Computed values

1. PbBiO$_2$F(001) slab (space group P2$_1$/m), 14.4 Å thick layer: SevenNet-l3i5 (machine-learned potential) E$_{surf}$ 0.37 J/m2
2. Ca$_2$GeS$_4$ (space group Fddd): MACE-MPA-0 (machine-learned potential) cell volume per atom 25.4 Å3/atom
3. Rh$_4$CoNi$_5$(100) slab (space group C2/m), 19.1 Å thick layer: AM05 E$_{vac}$ − E$_F$ 4.42 eV
4. Y$_2$RuAgC (space group P4/mmm), point defect Ta$_\text{Y}$, sublattice concentration 1/12: HSE06 substitutional energy 1.67 eV
5. Ti$_5$VPb$_2$O (space group Cm): SevenNet-0 (machine-learned potential) Hill shear modulus 31.51 GPa, isotropic Young's modulus in the Voigt–Reuss–Hill (VRH) scheme 85.77 GPa, highest Gamma-point phonon wavenumber of the calculated cell 382.1 1/cm, Poisson's ratio (Hill) 0.361, aggregate compressional wave velocity V$_P$ 4.251 km s⁻¹, polycrystalline shear wave velocity 1.982 km s⁻¹
6. RhPd$_4$Ni$_4$, (100)-cut slab, slab thickness of about 8 Å, indexed in the ordered cell, Ni atoms nearest the surface replaced with Pt: BEEF-vdW magnetic moment 0.53 Bohr magnetons per atom
7. FePd$_2$Au(110) slab (space group P4/mmm), 7.8 Å thick layer: BLYP magnetic moment 0.93 Bohr magnetons per atom
8. Mn$_2$Fe$_5$Ni$_3$ (space group P2/m): PBEsol (remark: doubtful) density of states within about 0.4 eV of the Fermi energy 1.095 states/eV per atom, spin polarization near E$_F$ -7.16 %, maximum local spin moment 2.486 μ_B
9. Sn3PtS8 (space group R-3m), sheet, 2 layers: HSE06+D3 calculated minimum direct band gap 2.418 eV
10. silver thiogallate (AgGaS$_2$) (space group P3m1): PET-OMAD-S (machine-learned potential) Hill shear modulus 12.79 GPa, isotropic Young's modulus in the Voigt–Reuss–Hill (VRH) scheme 36.44 GPa, elastic tensor component C$_{11}$ 100.0 GPa, elastic tensor component C$_{12}$ 67.42 GPa, elastic tensor component C$_{13}$ 57.29 GPa, elastic tensor component C$_{33}$ 181.7 GPa; vs measured: AgGaS2 (I-42d): shear modulus = 19 GPa, Young's modulus = 52 GPa
11. YZrZn2 (space group Fm-3m): r2SCAN cell volume per atom 20.4 Å3/atom
12. InZnVF6 (space group P312): r2SCAN magnetic moment 0.22 Bohr magnetons per atom
13. TaNi5 (space group Cmmm): PBEsol cell volume per atom 11.4 Å3/atom
14. In$_2$B$_2$As$_3$Sb(010) slab (space group Cm), 3.7 Å thick layer: optB88-vdW conduction band minimum below the vacuum level 4.04 eV
15. Sc$_5$SiTe$_5$ (space group C2/m): PBEsol calculated band gap 0.00 eV
16. Hf$_2$Ti$_3$C$_4$ (space group C2/m): LDA density of states within about 0.4 eV of the Fermi energy 0.281 states/eV per atom